First-principles data

GLLB-SC gives ZrCl4 (#13) (at 8 GPa) an electron band mass of 1.08 m₀.
r²SCAN gives SnSi3O8 (C2/m) (-3% biaxial strain in the (010) plane) an electron band mass of 0.42 m₀.
PBEsol gives Al6Sb5As (#6) (+3% uniaxial deformation along [100], cell otherwise fixed) an electron band mass of 0.10 m₀.
PBEsol predicts that 8H-SiC (#186) ((10-10) plane strained biaxially by +1.5%) has an electron band mass of 0.38 m₀. Experiment gives unstrained SiC (alpha, wurtzite, P63mc) an electron mass of 0.6 m_e (300 K).
PBEsol predicts that BaPbSr2Hf4O12 (I4/mmm) (-0.5% biaxial strain in the (001) plane) has an electron band mass of 0.73 m₀.
r²SCAN gives Mg3SiGe2N6 (#12) (remark: doubtful) an electron band mass of 0.45 m₀.
PBEsol gives In5Al2PAs6 (Imm2) (remark: doubtful: the gap is so narrow that the bands may be inverted) an electron band mass of 0.02 m₀.
LDA gives LiC (Immm) (-1.5% biaxial strain in the (100) plane) an electron band mass of 0.54 m₀.
PBEsol gives Cs4HfGeCl12 (#166) an electron band mass of 1.06 m₀.
PBE gives ilmenite-type MnGeO3 (R-3) an electron band mass of 0.31 m₀.
PBEsol gives Ru2Si3 (Pbcn) (+3.6% shear strain between [001] and [100]) an electron band mass of 1.32 m₀. As measured, unstrained Ru2Si3 (orthorhombic, Pbcn) has an electron mass of 3.9 m_e (Hall mobility and Seebeck).
PBE gives ordered Cd0.125Zn0.875Te (#160) ((0001) plane strained biaxially by +1%) an electron band mass of 0.07 m₀.
PBEsol predicts that cubic Sr2NiWO6 (remark: doubtful) has an electron band mass of 0.65 m₀.
PBEsol predicts that ordered Mg0.5Cd0.5Al2O4 (#216) has an electron band mass of 0.34 m₀.
WC predicts that ordered Hf0.5Zr0.5Se2 (#115) (remark: doubtful: the gap is so narrow that the bands may be inverted) has an electron band mass of 0.43 m₀.
LDA gives MgCdZn2Se4 (P3m1) an electron band mass of 0.10 m₀.
LDA gives V2Mo2O11 (R-3m) an electron band mass of 0.59 m₀.
PBE gives wurtzite GaP (P63mc) (+0.8% uniaxial strain along [11-20]) an electron band mass of 0.18 m₀. Measurements on GaP (F-43m) find an electron mass of 0.25 m_e (n-type, cyclotron mass, B along [100], pulsed-field cyclotron resonance).
PW91 gives rock-salt MgS an electron band mass of 0.33 m₀.
r²SCAN gives YTaO4 (#115) (remark: doubtful) an electron band mass of 0.74 m₀.
MS2 gives ordered Ga0.5Al0.5As (#156) (at 1.5 GPa) an electron band mass of 0.13 m₀.
PBEsol predicts that ScBa2NbO6 (#123) (ε_biax = +4.5% in the (001) plane, all other strains zero) (remark: doubtful) has an electron band mass of 0.47 m₀.
LDA gives ordered Sn0.25Ge0.25Si0.5O2 (#47) an electron band mass of 0.30 m₀.
PBEsol gives BaAl2SnO6 (#155) (at 1.5 GPa) (remark: doubtful: the gap is so narrow that the bands may be inverted) an electron band mass of 0.17 m₀.
PBE+D3(BJ) gives AlB3N3As (#25) an electron band mass of 0.55 m₀.
r²SCAN predicts that ordered Al2Hf0.5Ti0.5O5 (#38) ((001) plane strained biaxially by -2.4%) has an electron band mass of 4.65 m₀.
r²SCAN gives KZnLuH6 (#156) (remark: doubtful: it relaxed to a cell whose proportions differ from the given one's by over 8%) an electron band mass of 0.50 m₀.
PBEsol predicts that defect chalcopyrite HgGa2Se4 (#82) has an electron band mass of 0.10 m₀.
PBEsol gives Sc2AlN3 (#119) an electron band mass of 0.65 m₀.
r²SCAN gives Ga7As3Sb4 (#8) (remark: doubtful: the gap is so narrow that the bands may be inverted) an electron band mass of 0.03 m₀.
GLLB-SC gives ordered Ga0.5Al0.5N (#156) ((0001) plane strained biaxially by -1%) an electron band mass of 0.26 m₀.
PBEsol predicts that Li4BaN2 (#141) ((110) plane strained biaxially by -0.5%) has an electron band mass of 0.29 m₀.